Simulation summary

| compound | symmetry | case | functional | formation energy from the elements [eV per atom] |
|---|---|---|---|---|
| ordered Ba$_{0.5}$Sr$_{0.5}$O$_2$ | P4/mmm, #123 | 1/1 superlattice | DFT (PBE) | -1.85 |